Computed values

Crystal & Symmetry & Functional & Electronic density of states near the Fermi level (within about 0.4 eV) [states/eV per atom] \\
\hline
rhombohedral Mg2CdCu4O7 & R3m & SOGGA & 0.712 \\
monoclinic La4Zr3ScBi2Sb2 & C2 & HSE12s & 1.087 \\